Computed values

the gas-phase dissociative ionization e⁻ + AlH(vinyl) → AlH + C2H3⁺ + 2 e⁻ by ωB97M-V//ωB97X-D3(BJ) (remark: not checked against measurements) -> reaction threshold energy from thermochemistry at 0 K 10.65 eV
gas-phase dissociative ionization e⁻ + ZnCl(acac) → ZnCl⁺ + acac + 2 e⁻, acac: acetylacetonato by ωB97M-V//ωB97X-D3(BJ) (remark: not checked against measurements) -> reaction threshold energy from thermochemistry at 0 K 13.01 eV
the gas-phase dissociative ionization e⁻ + InMe3(NH3) → InMe3⁺ + NH3 + 2 e⁻ by B2GP-PLYP-D3(BJ)//ωB97X-D3(BJ) (remark: not checked against measurements) -> reaction threshold energy from thermochemistry at 0 K 8.58 eV
dissociative ionization of gaseous ZrF₂(NH₂) by electron impact to give ZrF₂ + NH₂⁺ + 2 e⁻ by CCSD(T)//ωB97X-D3(BJ) (remark: not checked against measurements; a ground state's spin is unsure) -> reaction threshold energy from thermochemistry at 0 K 15.78 eV
gas-phase dissociative electron attachment e⁻ + Ru(allyl)(CO)3 → Ru(allyl)(CO)2⁻ + CO by PBE0-D3(BJ)//ωB97X-D3(BJ) (remark: not checked against measurements) -> reaction threshold energy from thermochemistry at 0 K -0.44 eV
gas-phase EI fragmentation pathway WCl₆ + e⁻ → WCl₅ + Cl⁺ + 2e⁻ by r2SCAN-D4//ωB97X-D3(BJ) (remark: not checked against measurements) -> reaction threshold energy from thermochemistry at 0 K 15.48 eV
the gas-phase ion-pair formation e⁻ + Al(NEtMe)3 → Al(NEtMe)2⁻ + NEtMe⁺ (rearranged) + e⁻ by r2SCAN-D4//ωB97X-D3(BJ) (remark: not checked against measurements) -> reaction threshold energy from thermochemistry at 0 K 7.89 eV
gas-phase EI fragmentation pathway ZrHCl + e⁻ → ZrCl + H⁺ + 2e⁻ by CCSD(T)//ωB97X-D3(BJ) (remark: not checked against measurements; a ground state's spin is unsure) -> reaction threshold energy from thermochemistry at 0 K 16.77 eV
dissociative electron capture by gaseous RhF(CO)₃ to give Rh(CO)₃⁻ and atomic fluorine by ωB97M-V//ωB97X-D3(BJ) (remark: not checked against measurements) -> reaction threshold energy from thermochemistry at 0 K 2.17 eV
the gas-phase dissociative ionization e⁻ + SnMe3(dmp) → SnMe3 + dmp⁺ (rearranged) + 2 e⁻, dmp: 3-dimethylaminopropyl by ωB97M-V//ωB97X-D3(BJ) (remark: not checked against measurements) -> reaction threshold energy from thermochemistry at 0 K 7.89 eV
the gas-phase ion-pair formation e⁻ + MoClBr3 → MoBr3⁺ + Cl⁻ + e⁻ by r2SCAN-D4//ωB97X-D3(BJ) (remark: not checked against measurements) -> reaction threshold energy from thermochemistry at 0 K 8.56 eV
gas-phase ion-pair formation e⁻ + SiMe3(NCO) → SiMe3⁺ + NCO⁻ + e⁻ by B2GP-PLYP-D3(BJ)//ωB97X-D3(BJ) (remark: not checked against measurements) -> reaction threshold energy from thermochemistry at 0 K 8.03 eV